{"formula": "cubic boron monoarsenide", "sg": "#216", "case": "Bi substituting for B (BiB), spin magnetic moments of 1 and 0 μB in charge states +1 and 0, respectively", "xc": "r2SCAN", "mass-weighted structural difference ΔQ = (Σ mi ΔR_i²)^½ between charge states +1 and 0 [amu^½ Å]": 3.38, "maximum atomic displacement between charge states +1 and 0 [Å]": 0.25}
{"formula": "the reaction Co(tmeda)Cl2* → Co(CH3N(CH2)CH2CH2N(CH3)CH3)Cl2* + H* on Si-terminated CoSi2(111) precovered with 8.1 Cl per nm²", "case": "1.49 nm² cell, tmeda: tetramethylethylenediamine", "xc": "harmonic transition-state theory on optB88-vdW//rev-vdW-DF2", "remark": "the same calculation in rev-vdW-DF2 missed its lab check on clean surfaces' barriers; the surface itself rearranges; the barrier may be far too high, as the path may not begin at the reactant's lowest pose; may be too fast, as any rise to the separated fragments isn't counted", "log₁₀ of the forward rate constant kf (s⁻¹) at 200 °C": -13.5, "log₁₀ of the forward rate constant kf (s⁻¹) at 300 °C": -9.1, "log₁₀ of the forward rate constant kf (s⁻¹) at 400 °C": -6.1}
{"formula": "bare β-Si3N4(10-10)", "case": "etch step COF2(g) → COF (on 1 N) + F (on 1 Si) (COF2 breaking its C-F bond), 1.32 nm² cell", "xc": "HSE06-D3(BJ)//r2SCAN+rVV10", "calculated pre-reaction bandgap of the thin slab with surface states [eV]": 2.73, "vacuum-referenced highest occupied eigenvalue of the slab prior to the step [eV]": -5.69, "pre-reaction lowest unoccupied energy level of the slab with respect to vacuum [eV]": -2.96, "calculated thin-slab bandgap (transition state, surface states included) [eV]": 2.32, "calculated HOMO–LUMO gap of the thin slab with the reaction products adsorbed, including surface states [eV]": 2.82}
{"formula": "gas-phase ion-pair formation e⁻ + BH(NMe2) → BH⁻ + NMe2⁺ (rearranged) + e⁻", "xc": "PBE0-D3(BJ)//ωB97X-D3(BJ)", "remark": "not checked against measurements", "thermochemical threshold at 0 K [eV]": 10.40}
{"formula": "antiferroelectric lead(II) zirconate", "case": "Al substituting for Pb (AlPb), 4h Wyckoff site, 8 O neighbours, mean distance 2.73 Å", "xc": "r2SCAN", "Bader charge of the Al atom in charge state -1 [e]": 2.55}
{"formula": "amorphous Ga-Zn-O with Ga:Zn = 1:1", "case": "Zn atom (bonded to 4 O at 1.95 to 2.03 Å), quenched, defect-free, sample ID 7", "xc": "r2SCAN", "remark": "such values missed their lab check; a learned potential made the glass", "nuclear quadrupole coupling constant C_Q of ⁶⁷Zn [MHz]": 9.7, "quadrupolar asymmetry parameter ηQ": 0.60}
{"formula": "amorphous Ga-Zn-O with Ga:Zn = 1:5", "case": "O atom (bonded to 2 Ga and 1 Zn; 3.05 Å from the defect) at interstitial H (charge +1; as a hydroxyl; nearest metals Zn at 2.4 Å, Ga at 2.5 Å, Zn at 2.6 Å, Ga at 2.6 Å and Zn at 2.8 Å)", "xc": "r2SCAN", "remark": "such values missed their lab check; a learned potential made the glass", "nuclear quadrupole coupling constant C_Q of ¹⁷O [MHz]": 5.00, "quadrupolar asymmetry parameter ηQ": 0.58}
{"formula": "amorphous In-Ga-Zn oxide (In:Ga:Zn = 1:2:1)", "case": "nearest metal to an H on metal at interstitial H (charge -1)", "xc": "LAK ΔSCF on r2SCAN geometries", "remark": "not checked against measurements; a learned potential made the glass; without the cell's charged background, about 0.2 eV higher per unit of positive charge; some sites include a lasting rearrangement of the glass; most sites probably have a lower form", "average In 3d binding energy shift for 4 sites occupied by In, with respect to the In average in the defect-free film [eV]": 0.04, "In 3d XPS binding-energy shift from the element's average in the defect-free film (lowest of 4 sites occupied by In) [eV]": -0.26, "maximum ΔEB(In 3d) over 4 In-occupied sites, referenced to the mean for In in the defect-free film [eV]": 0.40}
{"formula": "pristine Cu(111)", "case": "Cl atom (bonded to W, and to 2 Cu of the surface; one of 2 alike) of intact adsorbed WCl5, coverage 1.14 × 10¹⁴ cm⁻²", "xc": "RPBE ΔSCF on r2SCAN+rVV10 geometries", "remark": "its lab check passed, but had no case like this; may be in another magnetic state", "EB(Cl 2p3/2) (EF = 0, calibrated to one experimental line) [eV]": 198.24}
{"formula": "antipolar o-Hf0.5Zr0.5O2 (Pbca) containing 3.12% Al and 3.12% Sc on a cation basis plus compensating V_O on 1.56% of the O sublattice", "case": "zero pressure, one Hf15Zr15AlScO63 SQS", "xc": "r2SCAN+rVV10", "average effective coordination number of Sc": 6.8, "average first-shell bond length of Sc [Å]": 2.175, "average effective coordination number of O": 3.4, "average first-shell bond length of O [Å]": 2.126}
{"formula": "4H-carborundum", "case": "F at an interstitial site next to vanadium substituting for Si, 4H polytype, charge +1, spin 1/2, on the quasi-cubic site of Si, about C1 symmetry, nucleus: C with 3 Si at 1.85 to 1.87 Å and 1 V at 1.96 Å, 1.96 Å from the atom with the most spin", "xc": "r2SCAN on HSE06 geometries", "N↑ − N↓ in the atom's Voronoi cell [electrons]": -0.008}
{"formula": "WO3 with an amorphous structure", "case": "one H2 molecule, static, min.-energy site, 1 cell, d(center–nearest atom) = 2.74 Å in pristine glass, min. contact d(H···O) = 2.68 Å", "xc": "r2SCAN+rVV10", "remark": "a learned potential made the glass; its cells are open ones, with large voids", "sum of the net Bader charges of the molecule's atoms [e]": 0.01, "internuclear distance of the molecule's bond [Å]": 0.749, "maximum atomic displacement of the glass [Å]": 0.08, "glass strain energy [eV]": 0.01}
{"formula": "an extra Cl atom in amorphous Ti42C17N41", "case": "mean over cells, without zero-point energy", "xc": "RPBE on rescaled r2SCAN geometries", "remark": "not checked against measurements; a site's energy may be too low, if the glass itself settled; a most stable site has a host atom moved to another place, and a lower one may have been missed; a learned potential made the glass", "lowest site solution energy per atom referenced to gaseous Cl2 [eV]": -0.85}
{"formula": "amorphous InGaZnO4 (cooled at 3 K/ps)", "case": "metal with a share of the trapped electrons at an O vacancy holding one H (charge -1; with two electrons trapped on metals)", "xc": "r2SCAN", "remark": "such values missed their lab check; a learned potential made the glass; most sites may ionize in a larger cell; most sites are probably less stable than at charge +1", "⁶⁷Zn QCC magnitude (C_Q), avg. of 9 sites where the metal is Zn [MHz]": 21.0, "lower end of the range of ⁶⁷Zn C_Q magnitudes across 9 sites occupied by zinc [MHz]": 13.3, "⁶⁷Zn NMR quadrupolar coupling magnitude abs(C_Q), highest of 9 Zn sites [MHz]": 29.3, "1σ spread in the magnitude of C_Q(⁶⁷Zn) across 9 Zn sites [MHz]": 4.9}
{"formula": "•Ge≡Ge3 defect near the HfO2/Ge(001) interface", "case": "0.7 Å into the Ge from interface 2, the lower (001) face of Ge against HfO2, total charge 0, reaction: Ge-H + HF → Ge-F + H2", "xc": "HISS", "remark": "one path at one site in one model; an end point may not be fully relaxed; more than one step, with one saddle converged; HSE06 and r2SCAN have different tops; not checked against measurements", "activation energy of the reverse reaction [eV]": 0.73}
{"formula": "one Br atom on free-standing graphene with a four-atom hole (one C and its three neighbours)", "xc": "r2SCAN+rVV10", "remark": "not checked against measurements; roughly relaxed, and needn't be a minimum or a saddle", "energy at the narrowest point of the widest pore, relative to the free atom [eV]": 2.06}